DFT results

Hf4SnS10 (space group #12), 2D sheet, thickness of 2 layers / rev-vdW-DF2 / hole mass (harmonic mean over directions): 0.339 m_e